We ran r2SCAN+rVV10 on amorphous Ge20Ag11Se47S22 (remark: a learned potential made the glass) and found that its volumetric mass density is 4.37 g cm⁻³.

We ran r2SCAN+rVV10 on amorphous 57.1SiO₂–37CaO–5.8La₂O₃ (mol%) (remark: a learned potential made the glass) and found that its harmonic specific heat at 500 K is 0.780 J/g·K and its harmonic specific heat at 600 K is 0.818 J/g·K.